Computed values

* Co-Pt-Cu compound CoPt₂Cu₄ (Immm), (100) surface plane, thickness t = 4.0 Å: r2SCAN vacuum work function 4.65 eV
* Ir-Rh-In compound IrRh₂In₄, (10-11)-cut slab, around 8 Å in thickness, indices relative to the ordered structure's axes, outermost In exchanged for Al: r2SCAN vacuum work function 4.18 eV